* Mo4NiPt3 (Pmmn, no. 59), (100) surface: r2SCAN meta-GGA electron work function 5.04 eV
* Mg3Pt3Au2B (C2/m, no. 12), (001) surface: r2SCAN meta-GGA electron work function 4.55 eV
* Th3UC4 (Cmmm, no. 65), (201) surface: r2SCAN meta-GGA electron work function 2.54 eV
* Ti2Co3Si (P63/mmc, no. 194), (10-12) surface: r2SCAN meta-GGA electron work function 3.84 eV
* beta-NbPd3, (011) surface: r2SCAN meta-GGA electron work function 4.65 eV
* Pt2Be (P-3m1, no. 164), (0001) surface: r²SCAN+rVV10 electron work function 4.92 eV
* V7Mn6Fe2 (P2/m, no. 10), (10-1) surface: r2SCAN meta-GGA electron work function 4.20 eV
* RhSn4 (P3121, no. 152), (10-12) surface: r2SCAN meta-GGA electron work function 4.42 eV
* CaLa3Al6Th2O18 (P321, no. 150), (10-14) surface: r²SCAN+U electron work function 2.81 eV
* Ti3O (P6/mmm, no. 191), (10-10) surface: r2SCAN meta-GGA electron work function 4.06 eV
* ThRuAlH2 (P63/mmc, no. 194), (11-24) surface: r2SCAN meta-GGA electron work function 3.72 eV
* MnGa (Pnma, no. 62), (102) surface: r2SCAN meta-GGA electron work function 4.37 eV
* CuGeB6 (Cmce, no. 64), (010) surface: r2SCAN meta-GGA electron work function 5.26 eV
* Ta2Co3Ga (P63/mmc, no. 194), (11-22) surface: r2SCAN meta-GGA electron work function 4.41 eV
* MnNi3Al4 (R-3m, no. 166), (0001) surface: r2SCAN meta-GGA electron work function 3.78 eV
* Ca3GaO (Pm-3m, no. 221), (110) surface: r2SCAN meta-GGA electron work function 2.38 eV
* Pr3Nd2Ge3 (P63/mcm, no. 193), (0001) surface: r2SCAN meta-GGA electron work function 2.35 eV
* Ti2FeAl3 (R-3m, no. 166), (21-31) surface: r2SCAN meta-GGA electron work function 3.95 eV
* BaAuSi (P63/mmc, no. 194), (10-12) surface: r2SCAN meta-GGA electron work function 3.12 eV
* LiPt5Cu3 (Pmmm, no. 47), (100) surface: r2SCAN meta-GGA electron work function 4.78 eV
* TbNiRhAs2 (P4/nmm), (101) surface, no spin: r2SCAN meta-GGA electron work function 3.52 eV
* La2RuPdGe2 (P-4m2, no. 115), (001) surface: r2SCAN meta-GGA electron work function 2.17 eV
* HfNiP (Pnma, no. 62), (013) surface, without spin polarization: r2SCAN meta-GGA electron work function 3.88 eV
* TiTa3Si2 (Cmmm, no. 65), (021) surface: r2SCAN meta-GGA electron work function 4.11 eV